epsilon-iron monosilicide, vanadium replacing silicon, on 1 of 16 sublattice sites by DFT (r2SCAN) (remark: doubtful: the moment doesn't fit the electron count, so bands are partly filled on this k-mesh) → net magnetic moment of the simulation cell (spin only) 15.85 Bohr magnetons, highest spin moment of any atom 1.877 Bohr magnetons
BaBi5 (Immm, no. 71), (100) surface plane, thickness t = 5.1 Å by DFT (PBEsol) → γ_surf 0.3 J m⁻²
BaCu2O2 (I41/amd, no. 141), Zn_Cu, on 1 of 12 sublattice sites by DFT (r2SCAN) → a-axis lattice constant 5.771 Å, lattice constant c 10.01 Å, mean dopant–neighbour distance over the 2 closest atoms 1.904 Å, relative change in mean atomic volume 1.159 %
Pd6Ge2As (P31m), Al substituting for Ge, 1 in 12 by HISS (remark: doubtful) → density of states within about 0.4 eV of the Fermi energy 0.176 states/eV per atom
ZnCd4Se5 (I-4, no. 82) by hybrid DFT (HSE06) → strong-absorption onset (α = 10 μm⁻¹) 3.316 eV, R(589 nm) 19.45 %, refractive index at a wavelength of 589 nm 2.532, optical constant k at λ = 589 nm 0.315, refractive index at a wavelength of 193 nm 2.503, optical constant k at λ = 193 nm 2.018
Sc4RhCu2Ga (R-3m, no. 166) by BLYP (remark: doubtful: it includes the strain energy of another functional's geometry) → ΔEf -0.6 eV atom⁻¹
TeSe2 (C2/m), sheet, 2 layers by DFT-LDA → ionisation energy 5.2 eV
Cd7HgS7Se (Cm, no. 8), neutral Cd_i, 32-atom supercell, referenced to the pure elements by hybrid DFT (HSE06) (remark: doubtful: it includes the strain energy of another functional's geometry) → formation energy 1.2 eV
ScAg8 (I4/mmm, no. 139) by r2SCAN-L (remark: doubtful: it includes the strain energy of another functional's geometry) → ΔEf 0.0 eV atom⁻¹
TiRhCuSn (F-43m), neutral Ti-on-Cu antisite, 32-atom cell by DFT (PBEsol) (remark: doubtful: the moment doesn't fit the electron count, so bands are partly filled on this k-mesh) → net magnetic moment of the simulation cell (spin only) 1.716 Bohr magnetons, highest spin moment of any atom 0.946 Bohr magnetons
Li5Sc3 (Cmmm, no. 65) by DFT (r2SCAN) → density of states within about 0.4 eV of the Fermi energy 1.127 states/eV per atom, isotropic shear modulus μ (Hill approximation) 13.67 GPa, polycrystalline Young's modulus (Hill) 35.31 GPa, Poisson's ratio νH in the Hill approximation 0.291, longitudinal wave velocity of the polycrystalline aggregate 5.324 km/s, polycrystalline shear wave velocity 2.890 km/s
Ru8Si (C2/m, no. 12) by SOGGA → calculated Eg 0.0 eV
SnSi6C (Cm, no. 8), (010) surface plane, thickness t = 9.1 Å by TPSS → electron work function 4.6 eV
NaBC (P63/mmc, no. 194) by DFT (r2SCAN) → ΔEf -0.2 eV atom⁻¹
Mn4CuAl5 (P4/mmm) by MACE-MPA-0 (machine-learned potential) (remark: without LO-TO splitting) → highest-frequency Γ mode without LO–TO splitting 303 cm⁻¹
D019 WIr3, (10-11) surface plane, thickness t = 9.7 Å by hybrid DFT (HSE06) → calculated Eg 0.0 eV
YPtGa4 (Cmcm, no. 63) by DFT (r2SCAN) → cell volume per atom 18 A^3/atom
Ag2AsSe3 (Imm2, no. 44) by MS0 (remark: doubtful: it includes the strain energy of another functional's geometry) → ΔEf -0.1 eV atom⁻¹
TaSn2S3Se3 (Cm, no. 8) by rev-vdW-DF2 → ΔEf -0.6 eV atom⁻¹
edgarite (Nb3FeS6) (P6322) by DFT (r2SCAN) (remark: doubtful: the run may have ended in a false, metastable or unconverged electronic or spin state) → density of states within about 0.4 eV of the Fermi energy 0.281 states/eV per atom, spin polarisation in the vicinity of the Fermi level 49.46 %, highest spin moment of any atom 1.399 Bohr magnetons [experimental value: ordered moment 3.8 μB (for Fe, 4.2 K)]
BaCoSi2, (100) surface slab, around 10 Å in thickness, indices relative to the ordered structure's axes, outermost Ba exchanged for Sr by SOGGA → density of states within about 0.2 eV of the Fermi energy 0.796 states/eV per atom
Cd2ZnSSe2 (P3m1), neutral S vacancy (next to 1 Cd and 3 Zn), 36-atom cell, from the pure elements by hybrid DFT (HSE06) (remark: doubtful: it includes the strain energy of another functional's geometry) → formation energy 3.1 eV
Ba3Rh3Cu2IrSn6 (F222, no. 22) by r2SCAN+SOC (remark: doubtful: it includes the strain energy of another functional's geometry) → ΔEf -0.5 eV atom⁻¹
AgIn4 (I4/mmm, no. 139), (110) surface plane, thickness t = 9.3 Å by DFT-LDA (remark: doubtful: it includes the strain energy of another functional's geometry) → γ_surf 0.6 J m⁻²
Ti3Rh (Cmcm, no. 63), (001) surface plane, thickness t = 17.5 Å by hybrid DFT (HSE06) (remark: doubtful: it includes the strain energy of another functional's geometry) → γ_surf 2.3 J m⁻²
CdMgZn3O5 (P1, no. 1) by DFT (r2SCAN) → ΔEf -1.8 eV atom⁻¹
Sn5Ge7 (P3, no. 143), Bi_Sn (next to 1 Ge and 3 Sn), on 1 of 15 sublattice sites by r2SCAN+SOC → density of states within about 0.4 eV of the Fermi energy 0.189 states/eV per atom
Si3CSn2 (Cm), (010) surface, 3.8 Å film by MS1 → electron affinity 4.0 eV
MnCo2Sn (Fm-3m), Mg substituting for Mn, 1 in 8 by DFT (r2SCAN) → a-axis lattice constant 5.967 Å, mean dopant–neighbour distance over the 8 closest atoms 2.623 Å, relative change in mean atomic volume 0.808 %
CaCuP2, (100) film, about 10 Å thick (on the ordered crystal's own axes), with La for the outermost Ca by DFT (r2SCAN) → magnetic moment 0.0 μB/atom
Tl3OAt (P63/mmc), neutral At vacancy, 30-atom cell by DD-r2SCANH (remark: doubtful) → net magnetic moment of the simulation cell (spin only) 1 Bohr magnetons
Hf2Pt2InBi (I-42d, no. 122), neutral V_Hf, 24-atom supercell, referenced to the pure elements by DFT (PBEsol) → formation energy 3.6 eV